crystal & symmetry & system & method & remark & semilocal electron affinity [eV] & semilocal ionisation energy [eV] \\
\hline
rhombohedral SnRbF3 & R-3, No. 148 & (0001) slab & r2SCAN+rVV10 & about 0.8 eV less on a face of like energy & 1.29 & 5.44 \\